Task: estimate the transition-state theory on optB88-vdW//r²SCAN+rVV10 (no better than guessing on published processes) result for the initial uptake of Mo(C6H6)2 after the inhibitor acetic acid (100 Pa; a layer with a one-molecule gap in each cell wherever it stays) on bare TiN(100) versus amorphous Al2O3 with 7.2 OH per nm² (precursor at 10 Pa) (remark: r2SCAN+rVV10 missed its lab check on sticking probabilities; first steps on ideal surfaces, not a film's selectivity; one patch of a glass that a learned potential made; the slab has a lower form; this approach missed its lab check on selectivity; uptake on Al2O3 is rough; uptake on TiN(100) is rough).
Answer: lg of the uptake rate on TiN(100) relative to that on Al2O3, at 250 °C -7.5 and lg of the uptake rate on TiN(100) relative to that on Al2O3, at 350 °C -6.3